DFT results

| Formula | Space group | System | Theory | Remark | Result |
|---|---|---|---|---|---|
| SrHgCu2As2 | P-3m1 | - | r2SCAN+SOC | - | DOS near E_F (about ±0.2 eV) 0.246 states/eV per atom |
| Ta₂Si | No. 164 | -2% biaxial strain in the (10-10) plane | PBEsol | - | DOS near E_F (about ±0.2 eV) 0.417 states/eV per atom; mean Fermi speed 5.261 10⁵ m/s; strain energy 5.763 meV per atom; average in-plane stress (tensile positive) -2.974 GPa |
| LiGaTe2 | P3m1 | - | PBEsol+D3(BJ) | - | DOS near E_F (about ±0.2 eV) 0.224 states/eV per atom; mean Fermi speed 3.540 10⁵ m/s |
| MgCuAl | No. 74 | - | vdW-DF2 | - | DOS near E_F (about ±0.2 eV) 0.275 states/eV per atom; G_Hill 35.52 GPa; E_Hill 91.05 GPa; ν_VRH 0.282; longitudinal wave speed c_L in a polycrystal 5.525 km s⁻¹; polycrystalline transverse sound velocity 3.046 km s⁻¹ |
| SrBaAgBi | No. 216 | on the lattice of SrCaAgBi | vdW-DF3-opt1 | doubtful | DOS near E_F (about ±0.2 eV) 0.070 states/eV per atom |
| BaMg₂AgSi | No. 107 | - | r2SCAN+SOC | - | DOS near E_F (about ±0.2 eV) 0.414 states/eV per atom |
| RuPt₂Al₄ | No. 166 | +2% uniaxial strain along [0001] | r²SCAN | - | DOS near E_F (about ±0.2 eV) 0.243 states/eV per atom; strain energy 4.318 meV per atom; uniaxial stress σ (positive in tension) 4.531 GPa |
| Ni2GaSi | P63/mmc | on the lattice of Ni2GaAl | HISS | - | DOS near E_F (about ±0.2 eV) 0.210 states/eV per atom |